Calculated properties

transition-state theory on HSE06-D3(BJ)//r2SCAN+rVV10 predicts that the reaction [C5HF6O2]* + MoCl5 → Cl* + [C5HF6O2]MoCl4 at a full inhibitor layer of hexafluoroacetylacetone (enol) (bound by Hhfac + NH2* → C5HO2F6* + NH3; 1.7 per nm²) on amorphous Si₃N₄ film surface with NH₂ and NH site densities of 4.3 and 4.3 nm⁻², respectively (1.16 nm² supercell, gas pressure 10 Pa) (remark: not checked against measurements; a higher saddle may lie on the way; its edge-sharing tetrahedra may be unusually reactive; its electronic state is in doubt; one patch of a glass that a learned potential made; the slab has a lower form; with estimated vibrations) has a log10 of the net rate per site in s⁻¹, ignoring competing reactions (250 °C) of -20.0, a log10 of the net rate per site in s⁻¹, ignoring competing reactions (400 °C) of -15.9 and a log10 of the net rate per site in s⁻¹, ignoring competing reactions (550 °C) of -13.2.